Simulation summary

With r2SCAN+rVV10, we obtain for SrYScTe4 (P2/m) a bulk elastic modulus of 36 GPa.